Computed values

TiN(111), with a full layer of NH in the places of the next N, surface N atom (bonded to H and 3 Ti, and to Al of the adsorbate; 0.2 Å above the adsorbate-free surface's top heavy atom) beside the adsorbed product of the step N-H* + AlMe2(OiPr) → N-AlMe(OiPr)* + CH4, coverage 1.08 per nm² / PBEsol ΔSCF on r²SCAN+rVV10 geometries (remark: its lab check passed, but had no case like this; an idealized termination; the product may have lower forms) / E_B(N 1s) (E_F = 0, calibrated to one experimental line): 397.27 eV / N 1s CLS relative to the substrate component: -0.17 eV
Ru2Al3 (I4/mmm), In diffusion by exchange with a vacancy, Ru-site substitutional–vacancy pair, vacancy also on the Ru site / r²SCAN (remark: not checked against measurements; an upper bound; activation energies built on it missed their lab check) / E_m in the (001) plane: 3.41 eV / upper bound on the 3D migration barrier: 6.58 eV / maximum saddle-point energy of the dopant-moving jumps, with the lowest dopant–vacancy pair as zero: 2.39 eV
In-Ga-O in the amorphous phase (In:Ga at. ratio 3:1), In atom (neighbours O at 2.01, 2.12, 2.16 and 2.23 Å; H at 1.84 Å; nearest metal In at 3.29 Å; 1.84 Å from the defect) at an O vacancy holding two H (charge 0; as two H on metals; the missing O was bonded to 4 In; nearest metals In at 2.2 Å, In at 2.2 Å, In at 2.2 Å, In at 2.4 Å and In at 3.7 Å) / LAK on r²SCAN geometries (remark: such values missed their lab check, which had only other elements; a learned potential made the glass) / C_Q(¹¹⁵In): -186 MHz / EFG tensor asymmetry: 0.64
the reaction HCOOH* → HCO* + OH* on Rh(211) precovered with 2.8 CH2CHCH2 per nm², 1.07 nm² cell / harmonic transition-state theory on optB88-vdW//rev-vdW-DF2 (remark: the same calculation in rev-vdW-DF2 missed its lab check on clean surfaces' barriers; an adsorbed state may be short-lived; the layer rearranges into a higher form than its reference, and a lower one may exist) / log10 k_b (s⁻¹ per site, unit coverages) at 300 °C: 5.0
InAlP2 (P-4m2), Ag on In's site / r²SCAN (remark: this charge state isn't settled) / net atomic charge of Ag from Bader analysis, defect charge state +1: 0.21 e
wurtzite ZnO (P63mc), Pt on Zn's site, charge -1, spin 1/2, about Cs symmetry, nucleus: Zn with 4 O at 1.96 to 1.97 Å, 5.02 Å from the atom with the most spin / PBEsol on HSE06 geometries (remark: the isotropic part lacks core polarization) / a_iso(⁶⁷Zn): 8.96 MHz / axial hyperfine parameter b(⁶⁷Zn) (where A∥ = a + 2b): 0.68 MHz
amorphous In-Ga oxide (In:Ga = 1:5), Ga atom (bonded to 4 O; to 5 O without the defect; 2.49 Å from the defect) at an O vacancy (charge +2; the missing O was bonded to 3 Ga; nearest metals Ga at 2.1 Å, Ga at 2.5 Å, Ga at 2.8 Å, Ga at 3.1 Å and Ga at 3.2 Å) / LAK on r²SCAN geometries (remark: such values missed their lab check; a learned potential made the glass) / ⁷¹Ga C_Q: 16.9 MHz
diamond cubic Si (Fd-3m), Zn on Si's site next to interstitial F, net spin 2 μB at charge +1 and 1 μB at charge 0 / HSE (remark: the spin is unsure; from an extrapolated curve; such values missed their lab check) / E_rel (q = +1, from the q = 0 geometry): 0.15 eV / electron–phonon coupling strength (Huang–Rhys factor) in charge state +1, from the geometry of charge state 0: 11
gaseous Ti(OMe)4(AsH3), name: (arsine)tetramethoxotitanium / ωB97X-D3(BJ) / θ_max(O–Ti–O): 112 degrees
4H-SiC (P63mc), Ga on Si's site next to interstitial F, 4H polytype, charge -1, spin 1/2, on the hexagonal site of Si, about C1 symmetry, nucleus: Si with 1 F at 1.79 Å and 4 C at 1.89 to 1.94 Å, 1.89 Å from the atom with the most spin / HSE (remark: this charge is never the stable one; the isotropic part lacks core polarization) / Fermi-contact hyperfine coupling a for silicon-29: 22.8 MHz / anisotropic ²⁹Si hyperfine constant b (A∥ = a + 2b): 0.80 MHz
zinc-blende GaAs (F-43m), antisite Ga on the As sublattice next to interstitial Li (Ga_As–Li_i), minimum-energy configuration at every charge state / r²SCAN / minimum principal component of the elastic dipole tensor, charge state -1, Fermi level at the valence band maximum (positive for expansion): 4.4 eV / elastic dipole tensor, middle principal component, q = -1, E_F at VBM, positive if the defect expands the lattice: 4.4 eV / highest principal component of the elastic dipole tensor, P_max (charge state -1, Fermi level at the valence band maximum, positive for expansion of the host): 5.9 eV
freestanding (010)-oriented brookite (Pbca) TiO2 film 6 cation layers thick, planes indexed using lattice constants 9.2, 5.4, 5.1 Å, after adsorption of 5 H2O on each face of the 47 Å² cell / one-shot HSE06 on r²SCAN+rVV10 orbitals and geometries (remark: not checked against measurements; some molecules are loosely bound and turn easily; sensitive to the arrangement of H; one-shot gaps come out too wide in this compound; the k-mesh can miss a band edge) / electron affinity E_vac − E_C (bulk E_C, avg. of both faces): 3.56 eV